HfSiO4 glass, one N2 molecule, at one supercell's bottleneck, ringed by 1 Hf, 5 Si and 6 O atoms and centred 1.87 Å from the nearest atom of the empty host, with a closest N–O contact of 2.42 Å / r²SCAN on r²SCAN+rVV10 geometries (remark: not checked against measurements; a learned potential made the glass) / permeation barrier (highest point on the lowest-barrier path through the glass, relative to the free gas): 2.07 eV / diffusion energy barrier ΔE_diff (top of the easiest pathway through the glass, with the lowest-energy site as zero): 1.81 eV
Ru solute at the Σ13 (431)/[-111] symmetrical tilt grain boundary of fcc Cu, area per solute atom of 0.98 nm² / RPBE (remark: only its sign in r2SCAN was checked against measurements) / Rice-Wang change in work of separation per solute atom, solute at its most stable site on either fracture surface (negative if embrittling): -0.01 eV